{"formula": "alpha-quartz O2Si", "sg": "P3221", "case": "missing O atom complexed with H at an interstitial site, charge 0, spin 1/2, about C1 symmetry, nucleus: O with 2 Si at 1.61 to 1.62 Å, 1.62 Å from the atom with the most spin", "xc": "HSE06", "remark": "this charge is never the stable one", "smallest-magnitude principal value of the ¹⁷O hyperfine tensor [MHz]": -51.2, "¹⁷O principal hyperfine coupling constant (middle by magnitude) [MHz]": -52.7, "¹⁷O HFC principal value A_ii (greatest in magnitude) [MHz]": -90.5, "core spin-polarisation contribution to A_iso(¹⁷O) [MHz]": 9.13}
{"formula": "monoclinic HfO2", "case": "Mo at an interstitial site, charge +3, spin 1/2, about C1 symmetry, nucleus: O with 1 Mo at 2.09 Å, 3 Hf at 2.10 to 2.28 Å and 1 O at 2.40 Å, 2.09 Å from the atom with the most spin", "xc": "HSE06", "smallest-magnitude principal value of the ¹⁷O hyperfine tensor [MHz]": 1.31, "¹⁷O principal hyperfine coupling constant (middle by magnitude) [MHz]": -1.36, "¹⁷O HFC principal value A_ii (greatest in magnitude) [MHz]": -14.6, "core spin-polarisation contribution to A_iso(¹⁷O) [MHz]": 2.36}